Compound  Symmetry  Case  Functional  Result
tungsten silicide WSi  P4/nmm  -  r2SCAN  cell length a 3.167 angstrom; c 5.578 angstrom; density 12.58 g cm⁻³; avg. NN distance r<sub>NN</sub> 2.567 angstrom; minimum interatomic distance 2.567 angstrom
Rb3Li3ZnCd2S6  F222  -  r2SCAN  reciprocal of the direction-averaged inverse hole effective mass 1.014 m₀; mixing enthalpy with respect to I-4m2 RbLiCdS<sub>2</sub> and I-4m2 RbLiZnS<sub>2</sub> -2.235 meV/atom
hafnium platinum germanide Hf<sub>2</sub>PtGe<sub>2</sub>  C2/m  (010) surface plane, d<sub>slab</sub> = 4.0 Å  PBEsol  surface energy per unit area 1.78 J/m2
La-Pt-Ga-Al compound La<sub>2</sub>Pt<sub>4</sub>Ga<sub>3</sub>Al  P-4m2  neutral Pt-on-La antisite defect (Pt<sub>La</sub>), periodic cell with 30 atoms  SOGGA  N(E) within ~0.4 eV of E<sub>F</sub> 0.604 states/eV per atom